First-principles data

* layered hexagonal (held flat) AlN with Zn on 8.33% of the cation sites and Si on 8.33% of the cation sites, clamped to the wurtzite phase's (0001) plane at +1% biaxial strain, one quasi-random Al40Zn4Si4N48 cell: r2SCAN+rVV10 ECN(Al) 3.7, mean bond distance of Al to its bonded neighbours 1.844 Å, ECN(Zn) 3.5, mean bond distance of Zn to its bonded neighbours 1.919 Å, ECN(Si) 3.6, mean bond distance of Si to its bonded neighbours 1.753 Å
* Al0.75Sc0.25N constrained to the flat-layered hexagonal structure and containing 12.5% Mg on a cation basis plus compensating V_N on 4.17% of the N sublattice, unstressed, disorder represented by a single Al30Sc12Mg6N46 quasirandom cell: r2SCAN+rVV10 ECN(Al) 4.4, mean bond distance of Al to its bonded neighbours 1.961 Å, ECN(Mg) 4.2, mean bond distance of Mg to its bonded neighbours 2.060 Å, ECN(Sc) 4.6, mean bond distance of Sc to its bonded neighbours 2.106 Å